When a surface Zn atom (bonded to 3 O; 1.2 Å below the adsorbate-free surface's top heavy atom) beside intact adsorbed SiMe3(NHSiMe3) on clean amorphous InGaZnO$_{4}$ surface (adsorbate coverage of 0.86 per nm²) is calculated with r2SCAN+rVV10 (remark: one small patch, and a learned potential made the glass; a bond of the surface opens), the shortest bond length Zn-O is 1.83 Å and the longest bond length Zn-O is 2.00 Å.
When a surface Zn atom (bonded to 3 O, and to Cl of the adsorbate; 1.3 Å below the adsorbate-free surface's top heavy atom) beside reacted AlMe2Cl (split into C2H6Al (on O) and Cl (on Zn)) on hydroxyl-covered wurtzite-type ZnO(0001) bearing 5.6 bridge-bonded OH groups per square nanometer (adsorbate coverage of 0.92 per nm²) is calculated with r2SCAN+rVV10 (remark: the slab has an unscreened polarization field; other products may be lower), the shortest bond length Zn-O is 1.94 Å, the longest bond length Zn-O is 1.98 Å and the bond length Zn-Cl (to the adsorbate) is 2.37 Å.